PBEsol+DMFT run on Fe2CoNi2Ir7 (Cmm2), 2 + 2 superlattice finished: largest long-lived d-shell local moment in the paramagnetic state = 1.643 Bohr magnetons, maximum short-time (τ = 0) d-shell moment = 2.312 Bohr magnetons, QP mass enhancement = 1.966
PBEsol+DMFT run on PrCuO3 (R-3c) finished: largest long-lived d-shell local moment in the paramagnetic state = 0.126 Bohr magnetons, maximum short-time (τ = 0) d-shell moment = 0.942 Bohr magnetons, QP mass enhancement = 1.342